{"compound": "HgMg3Te2Se2", "space_group": "Cmm2", "method": "DFT (r2SCAN)", "mean electronic dielectric constant ε∞": 5.943, "n∞ (orientational average)": 2.438}
{"compound": "MgGePAs", "space_group": "I212121", "system": "on the lattice of MgSnPAs", "method": "DFT-PBEsol", "remark": "doubtful", "mean electronic dielectric constant ε∞": 12.66, "n∞ (orientational average)": 3.558}
{"compound": "Bi2O3 (bismuth oxide)", "space_group": "Fdd2", "method": "DFT (LDA)", "mean electronic dielectric constant ε∞": 5.120, "n∞ (orientational average)": 2.263, "measured": "Bi2O3 (P21/c): refractive index 2.45 (at 589 nm)"}
{"compound": "BaSrSn2Se4 (barium strontium tin selenide)", "space_group": "P2/m", "method": "DFT-PBEsol", "remark": "doubtful", "mean electronic dielectric constant ε∞": 9.698, "n∞ (orientational average)": 3.114}
{"compound": "RbHS", "space_group": "P21/m", "method": "SOGGA", "mean electronic dielectric constant ε∞": 2.845, "n∞ (orientational average)": 1.687}
{"compound": "Mg2CdZnSe2S2", "space_group": "Cm", "method": "r2SCAN+D3(BJ)-ATM", "mean electronic dielectric constant ε∞": 4.882, "n∞ (orientational average)": 2.209}
{"compound": "CuSc3As2Te2", "space_group": "P-4m2", "method": "DFT-PBEsol", "remark": "doubtful", "mean electronic dielectric constant ε∞": 10.13, "n∞ (orientational average)": 3.183}
{"compound": "Zn2SeS", "space_group": "Cm", "method": "DFT-PBEsol", "mean electronic dielectric constant ε∞": 6.633, "n∞ (orientational average)": 2.576}
{"compound": "double perovskite Ba2ScSbO6", "system": "+1.5% biaxial strain parallel to (001)", "method": "AM05", "mean electronic dielectric constant ε∞": 4.557, "n∞ (orientational average)": 2.135, "birefringence Δn (ne − no)": 0.006}
{"compound": "Na2LaBiTe2S2", "space_group": "P2/m", "method": "DFT-PBEsol", "mean electronic dielectric constant ε∞": 8.249, "n∞ (orientational average)": 2.872}
{"compound": "Ba4N2FBr", "space_group": "R-3m", "method": "DFT-PBEsol", "remark": "doubtful", "mean electronic dielectric constant ε∞": 5.533, "n∞ (orientational average)": 2.352}
{"compound": "Na2CdTiO4", "space_group": "I-4", "method": "DFT-PBEsol", "mean electronic dielectric constant ε∞": 3.384, "n∞ (orientational average)": 1.839, "birefringence Δn (ne − no)": 0.072}
{"compound": "Pb4ZnS5 (lead zinc sulfide)", "space_group": "I4", "method": "DFT-PBEsol", "remark": "doubtful", "mean electronic dielectric constant ε∞": 14.62, "n∞ (orientational average)": 3.823}
{"compound": "Tl2HSCl", "space_group": "P4mm", "method": "DFT (LDA)", "remark": "doubtful: differences from other cells or methods may come from unequal k-meshes, smearings or other settings", "mean electronic dielectric constant ε∞": 7.103}
{"compound": "CsAuCl6 (cesium gold chloride)", "space_group": "R-3", "method": "DFT (LDA)", "remark": "doubtful", "mean electronic dielectric constant ε∞": 4.530, "n∞ (orientational average)": 2.128}
{"compound": "SnO2 (tin oxide)", "space_group": "C2/m", "method": "r2SCAN+D3(BJ)", "mean electronic dielectric constant ε∞": 3.782, "n∞ (orientational average)": 1.945, "measured": "SnO2 (P42/mnm): refractive index 1.997 (at 589 nm); SnO2 (rutile, P42/mnm): electronic permittivity 3.92 (low temperature)"}
{"compound": "Na2LiAsSe4", "space_group": "I-4", "method": "DFT (r2SCAN)", "remark": "doubtful", "mean electronic dielectric constant ε∞": 5.049, "n∞ (orientational average)": 2.247}
{"compound": "NbN (niobium nitride)", "space_group": "I41md", "system": "+2.4% biaxial strain parallel to (001)", "method": "DFT-PBEsol", "remark": "doubtful", "mean electronic dielectric constant ε∞": 28.72, "n∞ (orientational average)": 5.359}
{"compound": "Sc2SiGeO7", "space_group": "Cm", "method": "AK13", "mean electronic dielectric constant ε∞": 3.365, "n∞ (orientational average)": 1.834}
{"compound": "NaLi3HfS4", "space_group": "P-43m", "method": "DFT (r2SCAN)", "mean electronic dielectric constant ε∞": 3.209, "n∞ (orientational average)": 1.791, "birefringence Δn (ne − no)": 0.000}
{"compound": "NaLiBF5", "space_group": "C2/c", "method": "DFT-PBEsol", "mean electronic dielectric constant ε∞": 1.813, "n∞ (orientational average)": 1.347}
{"compound": "K2HfCl2I4", "space_group": "C2/m", "system": "[001] axis strained uniaxially by +1.2%", "method": "DFT (r2SCAN)", "mean electronic dielectric constant ε∞": 3.475, "n∞ (orientational average)": 1.864}
{"compound": "Ba4SrO5 (barium strontium oxide)", "space_group": "I4/m", "system": "[110], [001] shear strain component = +1.12%", "method": "AK13", "mean electronic dielectric constant ε∞": 3.647, "n∞ (orientational average)": 1.910}
{"compound": "RbP3 (rubidium phosphide)", "space_group": "I4/mcm", "method": "DFT-PBEsol", "remark": "doubtful", "mean electronic dielectric constant ε∞": 5.879, "n∞ (orientational average)": 2.425}
{"compound": "AuInTe2 (gold indium telluride)", "space_group": "P1", "method": "r2SCAN+D4", "remark": "doubtful", "mean electronic dielectric constant ε∞": 9.886, "n∞ (orientational average)": 3.144, "measured": "AuInTe2 (chalcopyrite, I-42d): refractive index 3.3 (film, at 650 nm)"}
{"compound": "CsRbMg2Cl6 (cesium rubidium magnesium chloride)", "space_group": "Fm-3m", "method": "DFT (r2SCAN)", "mean electronic dielectric constant ε∞": 2.784, "n∞ (orientational average)": 1.669, "birefringence Δn (ne − no)": 0.000}
{"compound": "Tl2SCl4IBr", "space_group": "I4mm", "method": "DFT-PBEsol", "mean electronic dielectric constant ε∞": 6.347, "n∞ (orientational average)": 2.519}
{"compound": "Ca3Ta2O8 (calcium tantalum oxide)", "space_group": "R-3m", "method": "EV93", "mean electronic dielectric constant ε∞": 3.464, "n∞ (orientational average)": 1.861, "birefringence Δn (ne − no)": 0.047}
{"compound": "CaPbCdO2I2", "space_group": "Cm", "method": "DFT-PBEsol", "mean electronic dielectric constant ε∞": 5.804, "n∞ (orientational average)": 2.409}
{"compound": "Mg2Cd3ZnSe6", "space_group": "C222", "method": "DFT-PBEsol", "remark": "doubtful", "mean electronic dielectric constant ε∞": 6.482, "direction-averaged lattice contribution to the thermal conductivity at 300 K [W m⁻¹ K⁻¹]": 5.182, "isotopically pure lattice thermal conductivity κ_pure at 300 K, averaged over x, y and z [W m⁻¹ K⁻¹]": 5.284, "n∞ (orientational average)": 2.546}
{"compound": "BaSrI2Cl2", "space_group": "R3m", "method": "DFT (r2SCAN)", "mean electronic dielectric constant ε∞": 3.142, "n∞ (orientational average)": 1.772, "birefringence Δn (ne − no)": -0.004}
{"compound": "RbKHgSe", "space_group": "I-4m2", "method": "DFT (r2SCAN)", "mean electronic dielectric constant ε∞": 5.530, "n∞ (orientational average)": 2.352, "birefringence Δn (ne − no)": 0.000}